{"formula": "gallium(III) nitride", "case": "B incorporated on the Ga sublattice complexed with Fe incorporated on the Ga sublattice (B_Ga–Fe_Ga), charge 0, spin 5/2, about C1 symmetry, nucleus: Ga with 4 N at 1.95 to 1.96 Å, 3.24 Å from the atom with the most spin", "xc": "PBEsol on HSE06 geometries", "⁶⁹Ga quadrupolar coupling constant C_Q [MHz]": -2.39, "Voronoi atomic spin population ρ [electrons]": 0.013}
{"formula": "Ru₇₂Si₁₈O₁₀ (amorphous)", "case": "prepared by the melt-quenching technique", "xc": "PBEsol", "remark": "its elements have begun to separate, so it may depend on the cell's size; a learned potential made the glass", "d_min(O–O) [angstrom]": 2.31, "shortest O–Si distance [angstrom]": 1.57, "shortest O–Ru distance [angstrom]": 1.96, "d_min(Si–Si) [angstrom]": 2.50, "shortest Si–Ru distance [angstrom]": 2.26, "d_min(Ru–Ru) [angstrom]": 2.37}
{"formula": "gaseous SnMeI", "case": "name: iodo(methyl)tin", "xc": "binary-encounter-Bethe (BEB) theory on G0W0 levels//ωB97X-D3(BJ)", "remark": "not checked against measurements", "total electron impact ionisation cross-section at 70 eV [Å²]": 13.6, "total electron impact ionisation cross-section at 100 eV [Å²]": 12.4, "total electron impact ionisation cross-section at 200 eV [Å²]": 8.93, "total electron impact ionisation cross-section at 500 eV [Å²]": 4.88, "total electron impact ionisation cross-section at 1000 eV [Å²]": 2.87}
{"formula": "amorphous oxide of In and Ga in the atomic ratio 1:2", "case": "O atom (bonded to 3 In and 1 Ga; 2.97 Å from the defect) at an O vacancy holding two H (charge +2; as one H on metal and a hydroxyl; the missing O was bonded to 1 In and 2 Ga; nearest metals Ga at 1.9 Å, In at 2.2 Å, Ga at 2.5 Å, Ga at 2.8 Å and Ga at 3.6 Å)", "xc": "HSE06 on r²SCAN geometries", "remark": "such values missed their lab check; a learned potential made the glass", "¹⁷O QCC (C_Q) [MHz]": -1.29}
{"formula": "clean, unpassivated diamond(100) (2 × 1) with non-buckled dimers", "case": "etch step XeF2(g) → F (on 1 C) + XeF (on 1 C) (XeF2 breaking its Xe-F bond), simulation cell of 1.01 nm²", "xc": "transition-state theory on rev-vdW-DF2//r²SCAN+rVV10", "remark": "not checked against measurements; its electronic state is in doubt; r2SCAN+rVV10's magnetism here may be an artefact", "log10 of the elementary-step rate per free surface site in s⁻¹ from the gas at p = 1 Torr and T = 600 °C": 4.3}
{"formula": "gaseous HfCpF3", "case": "name: (cyclopentadienyl)trifluorohafnium", "xc": "binary-encounter-Bethe (BEB) theory on G0W0 levels//ωB97X-D3(BJ)", "remark": "not checked against measurements", "k_iz (Maxwellian, T_e = 2 eV) [m³/s]": 2.8e-16, "k_iz (Maxwellian, T_e = 3 eV) [m³/s]": 2.5e-15, "k_iz (Maxwellian, T_e = 5 eV) [m³/s]": 1.8e-14, "k_iz (Maxwellian, T_e = 10 eV) [m³/s]": 1e-13}
{"formula": "AuAl", "sg": "P21/m", "case": "interstitial C next to a vacancy of Al, vacancy on the 2e Al site whose nearest neighbor is Au at 2.59 Å, cell with β = 92°", "xc": "RPBE + defect scattering theory", "remark": "not checked against measurements; may depend on the cell's size; only metastable, as the same atoms are lower as a pair", "orientationally averaged specific residual resistivity (dilute limit) [μΩ cm per at.%]": 38.6}
{"formula": "one platinum atom adsorbed on a 1T-phase PtSe₂ monolayer", "xc": "transition-state theory on HSE06//r²SCAN+rVV10 with r²SCAN+rVV10's prefactor", "remark": "the same calculation in r2SCAN+rVV10 missed its lab check on barriers", "Γ_hop per path in the easiest direction at 25 °C [s⁻¹]": 3.3e+10}
{"formula": "additional gallium atom in the amorphous LaAlO₃ matrix", "case": "most stable site in each amorphous cell, cell-averaged", "xc": "r2SCAN", "remark": "not checked against measurements; a learned potential made the glass", "(+/3+) defect level above the top of the valence band [eV]": 2.35}
{"formula": "amorphous In-Ga-Zn-O (In:Ga:Zn = 1:4:1)", "case": "O atom (bonded to 3 Ga; 2.29 Å from the defect) at an O vacancy (charge 0; the missing O was bonded to 1 In and 3 Ga; nearest metals Ga at 1.5 Å, Ga at 2.0 Å, Ga at 2.4 Å, In at 2.5 Å and Ga at 3.2 Å)", "xc": "r2SCAN", "remark": "such values missed their lab check; a learned potential made the glass", "¹⁷O QCC (C_Q) [MHz]": 4.41, "electric field gradient asymmetry parameter": 0.63}
{"formula": "InGaZnO₄ (amorphous, quench rate = 270 K/ps)", "case": "In atom (neighbours O at 2.07, 2.10, 2.13, 2.13 and 2.17 Å; nearest metal Ga at 3.10 Å; 5.12 Å from the defect) at an O vacancy holding one H (charge 0; as H on metal; the missing O was bonded to 1 In, 1 Ga and 2 Zn; nearest metals Ga at 1.8 Å, Zn at 1.9 Å, Zn at 2.2 Å, In at 2.4 Å and Zn at 3.4 Å)", "xc": "r2SCAN", "remark": "not checked against measurements; a learned potential made the glass; it may ionize in a larger cell; this method's Ga and In couplings were 30 to 70% too small in two measured radicals; the isotropic part lacks core polarization; this form is never the stable one in HSE06", "¹¹⁵In isotropic hyperfine coupling constant [MHz]": 148, "¹¹⁵In hyperfine coupling tensor principal component (smallest in magnitude) [MHz]": 146, "second-strongest principal hyperfine coupling to the indium-115 nucleus [MHz]": 147, "principal value of A(¹¹⁵In) with the largest magnitude [MHz]": 151}
{"formula": "uncovered (100) face of copper", "case": "surface Cu atom (bonded to 8 Cu, and to P of the adsorbate; 0.1 Å above the adsorbate-free surface's top heavy atom) beside intact adsorbed PH3, areal coverage of 0.99 per square nanometer", "xc": "RPBE ΔSCF on r²SCAN+rVV10 geometries", "remark": "its lab check passed, but had no case like this", "Cu 2p3/2 BE (vs. E_F, one-point calibration to experiment) [eV]": 933.04, "Cu 2p3/2 relative binding energy (substrate line set to zero) [eV]": 0.23}
{"formula": "HfO₂(001) (monoclinic, fluorinated, bridging F: 7.6 nm⁻²)", "case": "C atom (bonded to 2 H, C and Zn) of intact adsorbed ZnEt2, areal coverage of 0.95 per square nanometer", "xc": "r²SCAN+rVV10", "remark": "one of several forms of this termination; the surface is metastable, as it has a lower form", "shortest C–H bond [angstrom]": 1.09, "max. C-H bond distance [angstrom]": 1.10, "C–C bond length [angstrom]": 1.53, "length of the C–Zn bond [angstrom]": 1.94, "z coordinate relative to the highest non-hydrogen atom of the slab without adsorbate [angstrom]": 2.7}
{"formula": "germanium", "case": "Bi on a lattice site complexed with a Ge vacancy (Bi_Ge–V_Ge), at the measured lattice, charge -2, spin 1/2, about Cs symmetry, nucleus: Ge with 3 Ge at 2.47 to 2.52 Å, with the most spin, mean of 2 alike", "xc": "DD-PBE0 on HSE06 geometries", "remark": "probably depends on the cell's size; sensitive to the k-mesh", "Voronoi atomic spin population ρ [electrons]": 0.129}
{"formula": "InGaZnO4 (R3m) with Ce on 11.1% of the Zn sites (1.4×10²¹ cm⁻³)", "case": "crystal with Ga and Zn in separate layers, periodic array of neutral dopants, at the undoped r2SCAN lattice, no spin-orbit coupling", "xc": "TASK on r²SCAN geometries", "remark": "not checked against measurements", "host-core-aligned shift of the valence band maximum (VBM) with doping [eV]": -0.201, "Bloch spectral weight of the VB edge [%]": 79, "Ce character of the VBM [%]": 0.4, "VBM exchange splitting ΔE_ex (minority − majority) [eV]": 0.000, "CBM energy of the doped crystal relative to the pristine CBM, after alignment at the host cores [eV]": -0.020, "Bloch spectral weight of the CB edge [%]": 94}
{"formula": "amorphous In-Ga-Zn oxide (In:Ga:Zn = 3:2:1)", "case": "O atom (neighbours Ga at 1.84 Å (which has 5 O), Ga at 1.87 Å (5 O), Zn at 1.94 Å (5 O); 2.4 Å from the defect) at interstitial H (charge -1; as H on metal; nearest metals In at 1.8 Å, Ga at 2.5 Å, Zn at 2.7 Å, In at 3.0 Å and Ga at 3.1 Å)", "xc": "LAK ΔSCF on r²SCAN geometries", "remark": "not checked against measurements; a learned potential made the glass; usually not the lowest form at this charge; without the cell's charged background, about 0.2 eV higher per unit of positive charge", "XPS chemical shift ΔE_b of the O 1s level relative to its mean in the defect-free film [eV]": -0.50}
{"formula": "cubic Y2O3", "sg": "Ia-3", "case": "Co on Y's site, charge -2, spin 1, on the Y site with 6 O at a mean 2.28 Å, about C1 symmetry, nucleus: O with 4 Y at 2.24 to 2.30 Å, 3.74 Å from the atom with the most spin", "xc": "PBEsol on HSE06 geometries", "Fermi contact hyperfine coupling a_iso of ¹⁷O [MHz]": 1.70, "¹⁷O dipolar hyperfine coupling T (A∥ = a_iso + 2T) [MHz]": 0.19, "quadrupolar coupling constant χ of oxygen-17 [MHz]": -0.74, "Voronoi atomic spin population ρ [electrons]": -0.016}
{"formula": "a-Si₃N₄ with 4.3 NH₂/nm² and 4.3 NH/nm²", "case": "etch step (*N)SiF3 + H2O(g) → *NH + SiF3(OH)(g) (H2O breaking the last Si-N back bond; once the site has reacted with 2 HF), Si site, reactant r(Si-F) = 1.58, 1.58, 1.58 Å and r(Si-N) = 1.67 Å, rupture of the 1.67 Å bond, A_cell = 1.16 nm²", "xc": "HSE06-D3(BJ)//r²SCAN+rVV10", "remark": "not checked against measurements; one patch of a glass that a learned potential made; one site of one small amorphous model; the surface is metastable, as it has a lower form", "energy of adsorption before reaction (negative = favourable) [eV]": -0.40}
{"formula": "bare Ni(111)", "case": "ordered monolayer of the thiol C10H5F17S (R-SH → RS* + ½ H2, R = 1H,1H,2H,2H-perfluorodecyl), 3.21 molecules per nm², 1 per cell", "xc": "optB88-vdW on rev-vdW-DF2 geometries", "remark": "not checked against measurements", "ΔE_rxn per molecule (vs uncoated surface + gas, negative if favourable) [eV]": -2.91}
{"formula": "Ni(iPr-amd)2 adsorbed on Ni/Si-terminated NiSi(111) precovered with 1.3 N(CH3)2 per nm²", "case": "1.54 nm² cell, iPr-amd: N,N'-diisopropylacetamidinate", "xc": "rev-vdW-DF2", "remark": "the layer rearranges into a higher form than its reference, and a lower one may exist", "shortest Ni–Si bond length between adsorbate and surface [angstrom]": 2.21, "shortest Ni(adsorbate)–Ni(surface) bond length [angstrom]": 2.69, "shortest N–Si bond length between adsorbate and surface [angstrom]": 1.83, "maximum C-C bond length within the adsorbate [angstrom]": 1.54, "max. Ni-N bond length (adsorbate) [angstrom]": 2.25, "max. C-N bond length (adsorbate) [angstrom]": 1.50}
{"formula": "Si2CN4", "sg": "Aea2", "case": "interstitial Co", "xc": "r2SCAN", "remark": "this charge state isn't settled", "cobalt Bader net charge at a total defect charge of -1 [e]": 0.73}
{"formula": "orthorhombic iridium monosilicide", "sg": "Pnma", "case": "P interstitial (Pᵢ), energetically most favorable site, P supplied by PH₃ precursor, H₂ given off", "xc": "PBEsol on rescaled r²SCAN geometries", "remark": "not checked against measurements; the lowest interstitial has a host atom off its site, which may take a high barrier to reach; in the undisturbed crystal it would dissolve less, bind to vacancies more strongly and perhaps move faster", "E_sol (no ZPE) [eV]": 2.02, "solution energy E_sol with r²SCAN ZPE [eV]": 1.85}
{"formula": "CoCl2(10-14) with one added CoCl2 unit", "case": "reaction Co* + 2 Cl* + 2 NH3(g) → CoCl2(NH3)2(g) at the added Co atom (originally bonded to 4 Cl), 1.49 nm² cell", "xc": "r²SCAN+rVV10", "remark": "not checked against measurements; another spin state is close in energy", "total reaction energy per atom removed [eV]": -0.94}
{"formula": "Si(110) with a monolayer of H (one on each outermost Si atom)", "case": "etch step (*Si)(*SiH)2Si• + IF5(g) → (*Si)(*SiH)2SiF + IF4(g) (the dangling bond taking F from IF5), simulation cell of 1.25 nm²", "xc": "HSE06-D3(BJ)//r²SCAN+rVV10", "remark": "this method missed its lab check on barriers; semilocal DFT tends to lower or remove radicals' barriers", "barrier height ΔE‡ above the adsorbed pre-reaction complex [eV]": 0.37, "transition state energy E_TS referenced to the free reactants [eV]": -0.11}
{"formula": "aluminium nitride", "case": "Ca incorporated on the Al sublattice complexed with Ca incorporated on the Al sublattice (Ca_Al–Ca_Al), charge 0, spin 1, about C1 symmetry, nucleus: Ca with 4 N at 2.18 to 2.25 Å, part of the defect, 2.21 Å from the atom with the most spin", "xc": "HSE06", "remark": "the isotropic part lacks core polarization", "principal ⁴³Ca hyperfine coupling smallest in magnitude [MHz]": -4.52, "⁴³Ca principal hyperfine constant A_2 (middle in magnitude) [MHz]": -4.58, "principal ⁴³Ca hyperfine coupling largest in magnitude [MHz]": -16.7}
{"formula": "Pd_1 on Pt(100)", "xc": "transition-state theory on RPBE with r²SCAN+rVV10's prefactor", "remark": "the same calculation in r2SCAN+rVV10 missed its lab check on barriers", "Γ_hop per path in the easiest direction at 25 °C [s⁻¹]": 1.6, "Γ_hop per path in the easiest direction at 100 °C [s⁻¹]": 460, "Γ_hop per path in the easiest direction at 250 °C [s⁻¹]": 290000, "Γ_hop per path in the easiest direction at 400 °C [s⁻¹]": 1e+07}
{"formula": "amorphous oxide of In and Zn in the atomic ratio 1:5", "case": "O atom (neighbours Zn at 1.93 Å (which has 4 O), Zn at 1.96 Å (4 O), Zn at 1.99 Å (4 O), Zn at 2.28 Å (4 O)), no defects, quench #4, broadening = 1 eV, energy calibrated to expt. ZnO peak", "xc": "LAK with a full core hole on r²SCAN geometries", "remark": "such values missed their lab check; a learned potential made the glass", "X-ray absorption onset E_onset at the O K edge (0.25 Mb criterion) [eV]": 531.61, "center of mass of the O K-edge XAS spectrum between 528 and 548 eV [eV]": 538.75, "position of the 1st of 3 absorption peaks at the O K edge [eV]": 533.4, "position of the 2nd of 3 oxygen K-edge absorption peaks [eV]": 538.0, "E_peak (O K-edge absorption, peak 3 of 3) [eV]": 540.5}
{"formula": "4H-carborundum", "case": "B incorporated on the Si sublattice complexed with vanadium incorporated on the Si sublattice, 4H polytype, charge -1, spin 1/2, on the hexagonal site of Si and the quasi-cubic site of Si, about C1 symmetry, nucleus: Si with 4 C at 1.86 to 1.89 Å, 3.09 Å from the atom with the most spin", "xc": "r²SCAN on HSE06 geometries", "remark": "the isotropic part lacks core polarization", "Si-29 contact hyperfine constant [MHz]": -36.0, "axial spin-dipolar term b of the ²⁹Si A-tensor (A∥ = a_iso + 2b) [MHz]": -1.70}
{"formula": "aqueous cleavage of the Si-H bond of Si-H at a corner of a ten-atom cage cut from silicon and capped with H, as on a (111) face (a cluster model of silicon) by OH⁻ with N(CH3)4⁺", "case": "3 extra explicit H2O, [preassociated etchant] = 1 M, associative alternative to the lowest-energy path found", "xc": "ωB97M-V/SMD//B3LYP-D4", "remark": "this method missed its lab check", "largest free energy barrier at 25 °C measured from the reactants or any preceding minimum [kJ mol⁻¹]": 75.6}
{"formula": "the reaction Al(CH3CH(CH2)CH3)3(g) + RuCp2(g) → RuAl(s) + 23/8 CH3C(CH2)CH3(g) + 7/2 CH3CCH(g)", "xc": "ωB97M(2) with measured sublimation enthalpies and rev-vdW-DF2's formation energy of the solid", "remark": "the same calculation in ωB97M-V missed its lab check", "reaction enthalpy at 298 K [eV]": 5.67}
{"formula": "second transition state for H₃PO₄-assisted hydrolysis of the Si–N bond in the silicon nitride cluster model Si(NH₂)₃-NH₂ in aqueous solution", "case": "3 further explicit waters, etchant at 1 mol/L, associative path; at this point: 2 H transfers", "xc": "B3LYP-D4/C-PCM", "length of the Si–N bond to the leaving group [angstrom]": 1.985, "unsigned wavenumber of the imaginary mode [1/cm]": 713}
{"formula": "monoclinic zirconium oxide", "case": "Ge incorporated on the Zr sublattice complexed with an O vacancy (Ge_Zr–V_O), charge +1, spin 1/2, on the O site with 3 Zr at a mean 2.09 Å, about C1 symmetry, nucleus: Zr with 7 O at 2.06 to 2.28 Å, 3.72 Å from the atom with the most spin", "xc": "PBEsol on HSE06 geometries", "remark": "this charge is never the stable one; the isotropic part is numerically unsure by about 3 MHz; the isotropic part lacks core polarization", "⁹¹Zr Fermi contact term A_iso [MHz]": -5.01}